When orthorhombic ordered HgSe0.4Te0.6 (space group Imm2, #44) is calculated with PET-OMat-S (machine-learned potential) (remark: without LO-TO splitting), the top optical phonon is 155 cm-1.

When rhombohedral ordered Cs0.5Na0.5F (space group R-3m, #166) is calculated with PET-MAD-S 1.6+D3(BJ) (machine-learned potential) (remark: without LO-TO splitting), the top optical phonon is 280 cm-1.

When tetragonal Cr2WNbN2 (space group P4mm, #99) is calculated with MACE-MPA-0 (machine-learned potential) (remark: without LO-TO splitting), the top optical phonon is 531 cm-1.

We ran DFT-PBEsol on orthorhombic In3PSb2 (space group Imm2, #44) (remark: without LO-TO splitting) and found that its top optical phonon is 304 cm-1.

We ran PET-OMat-S (machine-learned potential) on orthorhombic ordered Zr0.5Ti0.5Si (space group Pmc21, #26) (remark: without LO-TO splitting) and found that its top optical phonon is 416 cm-1.

When monoclinic Al5Cu4Au (space group Cm, #8) is calculated with EAM (force field) (remark: doubtful: it relaxed to a cell whose proportions differ from the given one's by over 8%; without LO-TO splitting), the top optical phonon is 315 cm-1.

We ran SevenNet-l3i5 (machine-learned potential) on CoAuSi2 (space group Pmn21) (remark: without LO-TO splitting) and found that its top optical phonon is 363 cm-1.

When monoclinic Hf2In2O7 (space group C2/m, #12) is calculated with SevenNet-l3i5 (machine-learned potential) (remark: without LO-TO splitting), the top optical phonon is 876 cm-1.